MgO6ReSr2 [Fm-3m]; PW91; highest spin moment of any atom 0.574 μ_B
Ag6As4Na3P2Sc3 [P321], neutral Ag on the As site (next to 6 Ag and 3 Na), 36-atom cell; r²SCAN+rVV10 (remark: doubtful: the moment doesn't fit the electron count, so bands are partly filled on this k-mesh); total magnetization of the cell 1.547 μ_B; highest spin moment of any atom 0.130 μ_B
Hf2O16Si4SnZr [P-4m2]; PBE0; computed band gap 5.81 eV
HgSnTi2 [Pmmm]; DFT-PBEsol; incompressibility 118 GPa
Se4Te2Zr3 [P3m1], neutral F in an interstitial position, 36-atom cell; rVV10; largest host-atom relaxation distance 0.473 Å
(010) Al3Ni surface [C2/m], 6.9 Å film; DFT-PBEsol; electronic DOS in a window of about ±0.2 eV centered on the Fermi energy 0.480 states/eV per atom
beta-Sn3N4 [P63/m], (0001) surface, 3.5 Å film; DFT-PBEsol; computed direct gap Eg,dir 1.258 eV; vs measured: bulk Sn3N4 (γ, spinel, Fd-3m): band gap = 1.6 eV (direct, approximate)
(0001) Pt2Sn3 surface [P63/mmc], 13.0 Å film; DFT-PBEsol; E_vac − EF 3.94 eV